[PET-OMat-S (machine-learned potential)] Ca2Pd2Al2SiGe (space group Pm), 1 + 1 superlattice: Voigt–Reuss–Hill shear modulus = 30.44 GPa, VRH-averaged elastic modulus E = 78.97 GPa, νH = 0.297, longitudinal acoustic velocity (polycrystalline average) = 4.874 km s⁻¹, polycrystalline transverse sound velocity = 2.619 km s⁻¹, elastic Debye temperature θD = 315.9 K
[PET-MAD-S 1.6 (machine-learned potential)] intermetallic V3Mo3Sn2 (space group R-3), 2 + 2 superlattice: Voigt–Reuss–Hill shear modulus = 91.46 GPa, VRH-averaged elastic modulus E = 234.2 GPa, νH = 0.281, longitudinal acoustic velocity (polycrystalline average) = 5.791 km s⁻¹, polycrystalline transverse sound velocity = 3.199 km s⁻¹, elastic Debye temperature θD = 423.4 K
[SevenNet-l3i5 (machine-learned potential)] zirconium nitride Zr3N (space group R-3c): Voigt–Reuss–Hill shear modulus = 46.82 GPa, VRH-averaged elastic modulus E = 126.0 GPa, stiffness matrix element C11 = 192.4 GPa, stiffness matrix element C12 = 96.65 GPa, stiffness matrix element C13 = 108.8 GPa, stiffness matrix element C33 = 214.4 GPa
[PET-OMat-S (machine-learned potential)] PdAuIn3 (space group P2/m), 1 + 1 superlattice: Voigt–Reuss–Hill shear modulus = 19.51 GPa, VRH-averaged elastic modulus E = 53.48 GPa, νH = 0.370, longitudinal acoustic velocity (polycrystalline average) = 3.114 km s⁻¹, polycrystalline transverse sound velocity = 1.412 km s⁻¹, elastic Debye temperature θD = 169.2 K
[rVV10] yttrium lutetium tantalum sulfide YLuTa2S8 (space group P2/m), 1 + 1 superlattice: Voigt–Reuss–Hill shear modulus = 24.70 GPa, VRH-averaged elastic modulus E = 60.87 GPa, νH = 0.232
[PET-OMat-S (machine-learned potential)] scandium cobalt iridium boride Sc2Co3Ir3B4 (space group P6/mmm), 1 + 1 superlattice: Voigt–Reuss–Hill shear modulus = 110.9 GPa, VRH-averaged elastic modulus E = 286.8 GPa, stiffness matrix element C11 = 384.2 GPa, stiffness matrix element C12 = 128.6 GPa, stiffness matrix element C13 = 188.8 GPa, stiffness matrix element C33 = 298.0 GPa
[PET-MAD-S 1.6 (machine-learned potential)] ordered Al0.5Ga0.5N (space group P3m1), 3 + 3 superlattice: Voigt–Reuss–Hill shear modulus = 117.2 GPa, VRH-averaged elastic modulus E = 292.2 GPa, νH = 0.246, empirical Vickers hardness estimate = 17.70 GPa, longitudinal acoustic velocity (polycrystalline average) = 8.562 km s⁻¹, polycrystalline transverse sound velocity = 4.968 km s⁻¹
[PET-OMat-S (machine-learned potential)] CoPt3Al2 (space group Cm): Voigt–Reuss–Hill shear modulus = 63.38 GPa, VRH-averaged elastic modulus E = 169.6 GPa, highest phonon frequency at q = 0 for the cell used in the calculation = 349.2 cm^-1, νH = 0.338, longitudinal acoustic velocity (polycrystalline average) = 4.382 km s⁻¹, polycrystalline transverse sound velocity = 2.167 km s⁻¹